{"formula": "sodium neptunium oxide (Na3NpO4)", "sg": "Fmmm", "xc": "GGA-PBEsol", "net magnetic moment μ [μB/atom]": 0.25}
{"formula": "Ag-Co-Al compound Ag5CoAl4", "sg": "P4/mmm", "xc": "BEEF-vdW", "net magnetic moment μ [μB/atom]": 0.14}
{"formula": "MnGe", "sg": "Pm-3m", "xc": "HSE12s", "net magnetic moment μ [μB/atom]": 2.17, "lab value": "MnGe (B20, P213): saturation moment per atom 0.95 μB (in a saturating field, 5 K, approximate; field-induced technical saturation above about 13 T, helimagnet, magnetization curves)"}
{"formula": "Co-Ag-Cu compound Co2Ag3Cu3", "sg": "Amm2", "xc": "HSE06 hybrid DFT", "net magnetic moment μ [μB/atom]": 0.53}
{"formula": "SrVO2H", "sg": "P4/mmm", "xc": "PBEsol+U", "net magnetic moment μ [μB/atom]": 0.00}
{"formula": "calcium cerium palladium arsenide (CaCePd2As2)", "sg": "Pmma", "case": "uniaxial [001] strain of -2.4%, laterally clamped", "xc": "GGA-PBEsol", "net magnetic moment μ [μB/atom]": 0.03}
{"formula": "cesium indium chromium bromide (Cs2InCrBr6)", "sg": "Fm-3m", "xc": "r2SCAN meta-GGA", "remark": "not the ground state", "net magnetic moment μ [μB/atom]": 0.30}
{"formula": "Fe3CoPdCu", "sg": "P3m1", "xc": "r2SCAN meta-GGA", "net magnetic moment μ [μB/atom]": 1.78}
{"formula": "ZrCrSb", "sg": "Pnma", "xc": "AM05", "net magnetic moment μ [μB/atom]": 0.00}
{"formula": "V-Cr-Ir compound VCrIr6", "sg": "P4/mmm", "xc": "LDA+SOC", "net magnetic moment μ [μB/atom]": 0.16}
{"formula": "Eu2H3Cl", "sg": "P-3m1", "xc": "PBEsol+U", "net magnetic moment μ [μB/atom]": 2.33}
{"formula": "NpAlGa", "sg": "P3m1", "xc": "GGA-PBEsol", "net magnetic moment μ [μB/atom]": 1.18}